compound, symmetry, system, method, remark, density of states within about 0.2 eV of the Fermi energy [states/eV per atom]
MgFeO3, R-3, -2% biaxial strain in the (0001) plane, PBE, "doubtful: the average over energy may be far from the value at the Fermi level itself, and can even change the other way", 0.583